Simulation summary

At the DFT-HSE06 level, a near-interface V_As–F defect at Al2O3 on the cation-terminated In0.5Ga0.5As(001) surface (d = 2.0 Å into In0.5Ga0.5As, measured from interface 1 (Al2O3 on the upper, cation-terminated (001) face of In0.5Ga0.5As)) (remark: one site in one model; includes a wider rearrangement of the stack; not checked against measurements) shows a final-minus-initial energy of the passivation reaction, exchanging atoms with molecular F2, at E_F = E_v + E_g/2 of In0.5Ga0.5As of -3.49 eV and an energy of passivation by HF with release of 1/2 H2 (exothermic if negative), Fermi level at mid-gap of In0.5Ga0.5As of -0.59 eV.

According to DFT-r2SCAN, a Zn atom (bonded to 4 O; 3.93 Å from the defect) (the lower in shift of 2 such) at an O vacancy holding one H (charge +1; as H on metal; the missing O was bonded to 1 Ga and 3 Zn; nearest metals Zn at 1.7 Å, Zn at 2.1 Å, Zn at 2.2 Å, Ga at 3.0 Å and Zn at 3.4 Å) in gallium zinc oxide (amorphous, 1 Ga per 5 Zn) (remark: not checked against measurements; a learned potential made the glass; without the cell's charged background, about 0.2 eV higher per unit of positive charge; with the core hole its sign may differ) has an initial-state Zn 1s core-level binding energy shift relative to the Zn average in the defect-free film of -0.54 eV and a Zn 1s BE shift (initial state only, same atom, defective minus pristine) of 0.09 eV.

According to DFT-HSE06, Ga on Al's site next to N on O's site in θ-Al2O3 in C2/m (charge 0, spin 1/2, on the Al site with 4 O at a mean 1.77 Å and the O site with 3 Al at a mean 1.79 Å, about C1 symmetry, nucleus: O with 3 Al at 1.75 to 1.88 Å, 2.85 Å from the atom with the most spin) has a ¹⁷O isotropic hyperfine coupling constant of -2.31 MHz, a ¹⁷O anisotropic HFCC A_aniso (A∥ = A_iso + 2A_aniso) of -2.37 MHz, a quadrupolar coupling constant χ of oxygen-17 of 3.01 MHz, an electric field gradient asymmetry parameter of 0.16, a local spin population from Voronoi analysis of 0.011 electrons and a p contribution to the site's PAW-sphere spin magnetisation of 0.010 electrons.

At the DFT-r2SCAN level, the recoil ejection of F from the surface of fluorine-modified germanium (100) (starting surface: clean, p(2×2) asymmetric dimers, amount added: 15.6 atoms/nm²) (outermost F atom with 1 F-Ge bond to the surface, recoil along the outward surface normal, 1.28 nm² cell, 0 K) (remark: this method missed its lab check on differences between elements' cohesive energies) shows an unrelaxed removal energy of neutral F (all atoms fixed) of 5.03 eV.

At the RPBE ΔSCF on r²SCAN+rVV10 geometries level, an N atom (in C6H18N3Ti; bonded to 2 C and Ti) of the adsorbed product of the step Ti(NMe2)4 → Ti(NMe2)3* + NMe2* on bare (111)-oriented platinum surface (surface coverage 0.94 nm⁻²) (remark: not checked against measurements; the program warned about the relaxation's electronic state; the product may have lower forms) shows a N 1s BE shift vs. N bonded to 2 C and Ti in Ti(NMe2)4(g) (adsorbate-free surface WF added) of 0.52 eV.

According to PBE0-D3(BJ)//ωB97X-D3(BJ), the gas-phase dissociative ionization NbF5(thf) + e⁻ → NbF5 + C4H8O⁺ + 2 e⁻ (thf: tetrahydrofuran) (remark: not checked against measurements) has a thermodynamic energy threshold E_thr at 0 K of 10.13 eV.

At the HSE06 on r²SCAN geometries level, an O atom (bonded to 3 In and 1 Zn at 2.07 to 2.20 Å) in indium zinc oxide (amorphous, 1 In per 1 Zn) (defect-free quenched configuration #5) (remark: such values missed their lab check; a learned potential made the glass) shows a ¹⁷O QCC (C_Q) of -2.48 MHz.

At the DFT-HSE06 level, m-phase HfO2 (P21/c) containing calcium at 3.12% and tantalum at 6.25% of all cations (fully relaxed, single Hf29Ta2CaO64 SQS) (remark: not checked against measurements) shows a computed E_g (counting any defect levels) of 5.25 eV.

According to r²SCAN molecular dynamics, one impact of a neutral 35 eV Ar atom on clean (0001)-oriented ruthenium surface (incidence: normal, aim offset: 0.1 Å from the highest Ru, impact parameters: 0.10 Å (Ru, top) and 1.48 Å (Ru, 2.0 Å below top), slab: 0 K, depth origin: highest host atom (negative = above)) (remark: one trajectory, not a mean) has a depth of the incident particle at 34.6 fs of -1.66 Å, a depth of the incident particle at 44.6 fs of -2.29 Å, a depth of the incident particle at 54.3 fs of -2.93 Å and a depth of the incident particle at 63.9 fs of -3.57 Å.

At the DFT-HSE06 level, Zn_Hf point defect close to the interface of amorphous HfO2 on amorphous InGa3Zn2O8 (interface 1, depth 1.0 Å into a-HfO2, 5 oxygen neighbors) (remark: one site in one model; involves a charge at which the stack's own anions bond to each other; this method missed its lab check) shows a +1/0 CTL referenced to the VBM of amorphous InGa3Zn2O8 of 1.56 eV, a thermodynamic transition level (+1/0), energy below the conduction band minimum of amorphous InGa3Zn2O8 of 1.30 eV, a +1/0 CTL referenced to the VBM of amorphous HfO2 of 1.01 eV and a thermodynamic transition level (+1/0), energy below the conduction band minimum of amorphous HfO2 of 4.55 eV.

At the r²SCAN with a full core hole level, an O atom (neighbours Ga at 1.89 Å (which has 5 O), Ga at 1.98 Å (5 O), In at 2.12 Å (5 O)) in indium gallium oxide (amorphous, 2 In per 1 Ga) (defect-free, melt-quenched sample 6, broadened by 1 eV, energy scale aligned to the experimental peak of ZnO) (remark: not checked against measurements; a learned potential made the glass) shows an O K-edge absorption cross section at the 1st of 2 peaks of 1.31 Mb and an O K-edge absorption cross section at the 2nd of 2 peaks of 0.98 Mb.

According to LAK on r²SCAN geometries, a Ga atom (bonded to 4 O; 2.88 Å from the defect) at interstitial H (charge -1; as a hydroxyl; nearest metals Ga at 2.4 Å, In at 2.5 Å, In at 2.6 Å, Ga at 2.9 Å and In at 3.1 Å) in In-Ga-Zn oxide (amorphous, 3:1:1 metal atomic ratio) (remark: such values missed their lab check; a learned potential made the glass; it may ionize in a larger cell; metals trap two of the electrons, and in HSE06 such forms are almost never as stable as charge +1; includes a lasting rearrangement of the glass) has a ⁷¹Ga NMR quadrupolar coupling parameter C_Q of -19.1 MHz.

At the RPBE level, a single Cr adatom on bare CoSi2(111), ending in a Si-Co-Si trilayer (remark: the same calculation in r2SCAN+rVV10 missed its lab check on metal adatoms; functionals disagree on its spin) shows an energy change on adsorbing an isolated atom on the surface (negative if bound) of -3.612 eV.

At the DFT-HSE06 level, Ca on Zr's site next to N on O's site in monoclinic ZrO2 in P21/c (charge +2, spin 1/2, on the O site with 3 Zr at a mean 2.09 Å, about C1 symmetry, nucleus: Ca with 6 O at 2.17 to 2.37 Å and 1 N at 2.94 Å, part of the defect, 2.94 Å from the atom with the most spin) shows a C_Q(⁴³Ca) of -3.19 MHz, an electric field gradient asymmetry parameter of 0.57 and a local spin population from Voronoi analysis of -0.001 electrons.

According to rev-vdW-DF2, Si3H8 on the N(CH3)2-modified TaSi2(10-12) slab (silicon termination, initial N(CH3)2 surface density 3.9 per nm²) (periodic surface cell of 1.53 square nanometres) (remark: this method missed its lab check on clean surfaces; an adsorbed state may be short-lived; it may split as it lands; it binds differently on the clean surface) has a ΔΔE_ads vs. clean surface (positive = weaker binding) of 0.71 eV.

According to harmonic transition-state theory on r²SCAN+rVV10//rev-vdW-DF2, hydrogen transfer from adsorbed SiH2Br2 to the Si-terminated (10-11) surface of hexagonal MoSi2 to form adsorbed SiHBr2 (remark: the same calculation in rev-vdW-DF2 missed its lab check on barriers; the surface itself rearranges; a bond is so stretched that an adsorbate may be little more than its pieces; the saddle is mainly another motion than the bond's breaking; further bonds break past the saddle) has a base-10 logarithm of the per-site reverse rate constant in s⁻¹ at 300 °C and unit coverages of -0.6.

At the DFT-HSE06 level, antisite C on the Si sublattice paired with antisite C on the Si sublattice (CSi–CSi) in 3C-SiC (lowest-energy structure taken separately for each charge) (remark: the pair may not be bound; not checked against measurements) shows an algebraically smallest eigenvalue of P_ij, the elastic dipole tensor, in the 0 charge state (positive if the crystal expands) of -29.7 eV, an intermediate eigenvalue of the elastic dipole tensor in charge state 0 (positive for lattice expansion) of -28.9 eV and an elastic dipole tensor, max. principal value (q = 0, > 0 for expansion) of -27.6 eV.

At the DFT-HSE06 level, As at the N position paired with Fe at the Ga position (AsN–FeGa) in hexagonal GaN (charge -1, spin 2, about C1 symmetry, nucleus: Ga with 4 N at 1.91 to 1.96 Å, 3.15 Å from the atom with the most spin, mean of 2 alike) shows a ⁶⁹Ga quadrupole coupling constant of -13.4 MHz, an electric field gradient asymmetry parameter of 0.42, a local spin population from Voronoi analysis of 0.008 electrons, a s-projected spin magnetization within the atom's PAW sphere of 0.003 electrons, a p contribution to the site's PAW-sphere spin magnetisation of 0.003 electrons and a d-orbital spin population in the atom's PAW sphere of 0.003 electrons.

According to r²SCAN + harmonic transition-state theory on rescaled RPBE geometries and vibrations, I migration by the interstitial mechanism in Ni in Fm-3m (ferromagnetic, at rest I takes a site of Ni and pushes that atom out, under 1 bar each of HI and H2, as if the solution stayed dilute and no compound formed) (remark: not checked against measurements; the lowest interstitial has a host atom off its site, which may take a high barrier to reach; in the undisturbed crystal it would dissolve less, bind to vacancies more strongly and perhaps move faster; the small cell strains the interstitial, raising its energy; the small cell strains the saddle, raising its energy; this functional tends to overestimate metals' moments) has a base-10 logarithm of the permeability in atoms per meter per second at 100 °C of -101.3, a base-10 logarithm of the permeability in atoms per meter per second at 400 °C of -48.4 and a base-10 logarithm of the permeability in atoms per meter per second at 800 °C of -23.8.

At the DFT-r2SCAN level, NaCl in Fm-3m (tensile axis ∥ [111], all other σ_ij = 0) (remark: on a k-mesh that may miss the band edges) shows a computed bandgap under a tensile strain of 12.5% of 5.36 eV, a computed bandgap under a tensile strain of 15% of 5.18 eV, a computed bandgap under a tensile strain of 17.5% of 5.00 eV and a computed bandgap under a tensile strain of 20% of 4.81 eV.

At the harmonic transition-state theory on RPBE//rev-vdW-DF2 level, Ta(NH2)I5(ads) → Ta(NH)I5(ads) + H(ads) on ε-TaN(10-11) (N termination) (remark: a pose with a barely broken bond is lower; only an estimate, as no saddle converged) shows a base-10 logarithm of the per-site reverse rate constant in s⁻¹ at 300 °C and unit coverages of 8.3.

According to PBEsol ΔSCF on HSE06 geometries, a Hf atom (bonded to 7 O at 1.96 to 2.40 Å; 0.3 Å into the amorphous SiO2 from the SiO2/HfO2 interface nearest the channel's lower face) in a stack of HfO2/SiO2 gate stack on Si(001) (remark: atoms' shifts narrowly missed their lab check; one small model of the interface; a final state kept from drawing electrons into an empty level; the frozen core made Hf's shifts 21% too large in test molecules; includes this model's interface dipole) has a Hf 4f BE shift (reference: mean peak position inside the amorphous HfO2 film) of 0.06 eV, an initial-state contribution to the Hf 4f core-level shift relative to the mean line inside the amorphous HfO2 of -0.11 eV and an electronic relaxation contribution to the Hf 4f BE shift from the average over interior hafnium atoms of the amorphous HfO2 of 0.17 eV.

At the r²SCAN+rVV10 level, a shorted capacitor of wurtzite Al0.67Sc0.33N (0001) between Pt(111) electrodes (8 cation planes thick, ordered alloy with zigzag chains of the rarer cation, fcc Pt strained to fit the film, abrupt single-domain model, with W in place of the metal of the electrode's first plane at its top interface, polarized away from the top interface) (remark: not checked against measurements) shows a film-center-to-bulk ratio of out-of-plane polarization of 108 %.

According to DD-r²SCAN, Pd at the Ga position (PdGa) in zinc-blende GaP (N↑ − N↓ equivalent to 1 μB at q = -2 and 0 μB at q = -3) (remark: such barriers missed their lab check, and real ones can be far lower) has a classical barrier to electron trapping by the defect in charge state -2, from configuration-coordinate curves of 0.05 eV and a Marcus electron-capture barrier, q = -2 of 0.04 eV.